InAlSe2, 2D sheet
functional: DFT (PBE)
mean distance to the nearest neighbour: 2.528 Å
height between the outermost atoms: 5.375 Å
lattice constant a: 3.926 Å
lattice constant b: 6.825 Å
mean distance from Al to its 4 nearest neighbours: 2.528 Å

zinc blende CdO, (110)-oriented surface, film thickness 14.2 Å
functional: DFT-LDA
mean distance to the nearest neighbour: 2.137 Å
distance between the film's outermost nuclei: 12.48 Å
shortest distance between two atoms: 2.059 Å

cubic NbC, (001)-oriented surface, film thickness 13.3 Å
functional: DFT-LDA
mean distance to the nearest neighbour: 2.160 Å
distance between the film's outermost nuclei: 11.16 Å
shortest distance between two atoms: 2.056 Å

B2 CoAl [Pm-3m], (110)-oriented surface, film thickness 12.0 Å
functional: DFT (PBEsol)
mean distance to the nearest neighbour: 2.415 Å
distance between the film's outermost nuclei: 10.19 Å
shortest distance between two atoms: 2.372 Å

In3AlP4 [P3m1], (11-20)-oriented surface, film thickness 10.2 Å
functional: DFT (PBEsol)
mean distance to the nearest neighbour: 2.454 Å
distance between the film's outermost nuclei: 8.745 Å
shortest distance between two atoms: 2.307 Å

ZrN, (10-10) film, about 8 Å thick, with P for the outermost N
functional: DFT (PBEsol)
mean distance to the nearest neighbour: 2.315 Å
height between the outermost atoms: 8.424 Å
distance from a replaced site to the nearest atom of the rest of the film: 2.606 Å

alpha-PbO2-type GeO2, (100)-oriented surface, film thickness 4.3 Å
functional: r2SCAN meta-GGA
mean distance to the nearest neighbour: 1.762 Å
distance between the film's outermost nuclei: 4.128 Å
shortest distance between two atoms: 1.741 Å

rutile MoO2 [P42/mnm], (100) surface, 6.9 Å film
functional: DFT (PBEsol)
mean distance to the nearest neighbour: 1.918 Å
distance between the film's outermost nuclei: 6.588 Å
shortest distance between two atoms: 1.874 Å

Ti2SiGe [Cmmm], (010)-oriented surface, film thickness 8.6 Å
functional: DFT (PBEsol)
mean distance to the nearest neighbour: 2.610 Å
distance between the film's outermost nuclei: 6.681 Å
shortest distance between two atoms: 2.597 Å

YRuBi [F-43m], (110)-oriented surface, film thickness 11.8 Å
functional: DFT (PBE)
mean distance to the nearest neighbour: 2.776 Å
distance between the film's outermost nuclei: 9.368 Å
shortest distance between two atoms: 2.716 Å

HfTi2N3 [P-3m1], (10-10)-oriented surface, film thickness 5.3 Å
functional: DFT (PBEsol)
mean distance to the nearest neighbour: 1.945 Å
distance between the film's outermost nuclei: 4.148 Å
shortest distance between two atoms: 1.908 Å

CoRhAl [P3m1], (11-20)-oriented surface, film thickness 6.7 Å
functional: DFT (PBEsol)
mean distance to the nearest neighbour: 2.430 Å
distance between the film's outermost nuclei: 5.588 Å
shortest distance between two atoms: 2.346 Å

TiSn4S10 [C2/m], 2D sheet, 2-layer slab
functional: PBE+D3(BJ)
mean distance to the nearest neighbour: 2.527 Å
height between the outermost atoms: 8.827 Å
mean spacing of the layers: 5.767 Å

hexagonal GeSb2Te4 [R-3m], (10-11) surface, 3.7 Å film
functional: DFT (PBE)
mean distance to the nearest neighbour: 2.918 Å
distance between the film's outermost nuclei: 3.935 Å
shortest distance between two atoms: 2.877 Å

TiAu2 [I4/mmm], (001)-oriented surface, film thickness 16.9 Å
functional: DFT (PBEsol)
mean distance to the nearest neighbour: 2.777 Å
distance between the film's outermost nuclei: 15.46 Å
shortest distance between two atoms: 2.759 Å

MgCdZnO3 [P3m1], (11-20)-oriented surface, film thickness 10.1 Å
functional: DFT (PBE)
mean distance to the nearest neighbour: 1.987 Å
distance between the film's outermost nuclei: 9.047 Å
shortest distance between two atoms: 1.881 Å

In2AlAs3 [I-4m2], (100)-oriented surface, film thickness 10.5 Å
functional: r2SCAN meta-GGA
mean distance to the nearest neighbour: 2.540 Å
distance between the film's outermost nuclei: 9.054 Å
shortest distance between two atoms: 2.425 Å

fcc Ir [Fm-3m], (001) surface, 9.6 Å film
functional: DFT (PBEsol)
mean distance to the nearest neighbour: 2.648 Å
distance between the film's outermost nuclei: 7.493 Å
shortest distance between two atoms: 2.633 Å

In4GaAs2Sb3 [R3m], (11-20)-oriented surface, film thickness 8.9 Å
functional: DFT (PBEsol)
mean distance to the nearest neighbour: 2.669 Å
distance between the film's outermost nuclei: 7.723 Å
shortest distance between two atoms: 2.617 Å

GaSb, slab model of the (100) surface, ca. 11 Å thick, outermost antimony exchanged for bismuth
functional: rev-vdW-DF2
mean distance to the nearest neighbour: 2.889 Å
height between the outermost atoms: 9.582 Å
distance from a replaced site to the nearest atom of the rest of the film: 2.929 Å

HfZrSi2 [Pmc21], (010) surface, 15.7 Å film
functional: DFT (PBEsol)
mean distance to the nearest neighbour: 2.560 Å
distance between the film's outermost nuclei: 14.68 Å
shortest distance between two atoms: 2.407 Å

YSc [P-6m2], (11-20)-oriented surface, film thickness 6.9 Å
functional: DFT (PBEsol)
mean distance to the nearest neighbour: 3.218 Å
distance between the film's outermost nuclei: 5.284 Å
shortest distance between two atoms: 3.169 Å

Co2PtAl [I4/mmm], (100)-oriented surface, film thickness 5.5 Å
functional: DFT (PBEsol)
mean distance to the nearest neighbour: 2.512 Å
distance between the film's outermost nuclei: 3.668 Å
shortest distance between two atoms: 2.484 Å

GaBNSb [R3m], (11-20)-oriented surface, film thickness 3.5 Å
functional: DFT (PBEsol)
mean distance to the nearest neighbour: 1.730 Å
distance between the film's outermost nuclei: 2.644 Å
shortest distance between two atoms: 1.400 Å